At the r2SCAN+U level, Cu2NiIrO6 in P1, no. 1 shows a Cu-site μ_spin magnitude (incl. SOC) of 0.67 μ_B, a Ni-site μ_spin magnitude (incl. SOC) of 1.62 μ_B and an Ir-site μ_spin magnitude (incl. SOC) of 0.85 μ_B.